DFT results

Crystal  Symmetry  Method  Result
Ga4Al2N4SbP  Cm, No. 8  r2SCAN+SOC  N(E) within ~0.4 eV of E_F 0.071 states/eV per atom
TiAu2  I4/mmm, No. 139  DFT-HSE06  N(E) within ~0.4 eV of E_F 0.319 states/eV per atom; spin polarization near the Fermi level 30.30 %; maximum site-projected spin moment 0.724 Bohr magnetons